Computed values

Fr₂AgAlF₆ (R-3m, no. 166) was studied in HSEsol, where its magnetic moment equals 0.0 μB per atom.
HoFe2SiC (Cmcm) was studied in r2SCAN (remark: 4f moments left out), where its magnetic moment equals 0.0 μB per atom.
Within r2SCAN+rVV10, Zn₂InPTe₂ (Imm2, no. 44) is found to have a magnetic moment of 0.0 μB per atom.
LuNiO₂ (I4₁/amd, no. 141) was studied in r2SCAN+U, where its magnetic moment equals 0.0 μB per atom.
Within r2SCAN, Na₂AgSiO₄ (C2/c, no. 15) is found to have a magnetic moment of 0.0 μB per atom.
Within r2SCAN+U, La₃TiO₆ (Cmc2₁, no. 36) (remark: the magnetic order is undecided) is found to have a magnetic moment of 0.1 μB per atom.
SbSe₃ (P-1, no. 2) was studied in r2SCAN, where its magnetic moment equals 0.0 μB per atom.
Within r2SCAN, Na9Li4Fe3Zr4Ti4O27 (P321) is found to have a magnetic moment of 0.0 μB per atom.
Cu₇MgRh₆O₁₄ (P-1, no. 2) was studied in r2SCAN (remark: the magnetic order is undecided), where its magnetic moment equals 0.0 μB per atom.
Cs₂NiO₃ (Pbcm, no. 57) was studied in r2SCAN, where its magnetic moment equals 0.0 μB per atom.
Within r2SCAN+rVV10, Bi₃GaTe₆ (C2/m, no. 12) is found to have a magnetic moment of 0.0 μB per atom.
Cu₅AlO₄ (P4/mmm, no. 123) was studied in r2SCAN, where its magnetic moment equals 0.0 μB per atom.